Q: What does DFT-LDA give for a film with its surfaces parallel to the (001) planes of LaRhAl2 (~11 Å thick, indexed on the ordered crystal's axes, outermost Al replaced by Sn)?
A: The density of states within about 0.2 eV of the Fermi level is 0.709 states/eV per atom.